Within PET-OMat-S (machine-learned potential), Zn4SSeTe2 [Cm] (-1.5% uniaxial strain along [010]) is found to have a strain energy of 1.182 meV per atom and a σ<sub>uniaxial</sub> (tensile > 0) of -0.981 GPa.

beta-gallia ((010) biaxial strain, ε = -1.5%) was studied in PET-OMAD-S (machine-learned potential), where its strain energy equals 5.195 meV per atom and its average of the two in-plane principal stresses (tension taken as positive) equals -5.311 GPa.

Within DFT (r2SCAN), stannite-type Cu<sub>2</sub>SiTe<sub>4</sub>Zn (under uniaxial strain of +0.75% in the [110] direction) is found to have a strain energy of 0.341 meV per atom and a σ<sub>uniaxial</sub> (tensile > 0) of 0.548 GPa.

GeRu<sub>2</sub>SiY [I4mm, #107] ((001) biaxial strain, ε<sub>∥</sub> = +3%, ε<sub>⊥</sub> = 0) was studied in HSE12+SOC, where its strain energy equals 36.30 meV per atom and its average of the two in-plane principal stresses (tension taken as positive) equals 10.80 GPa.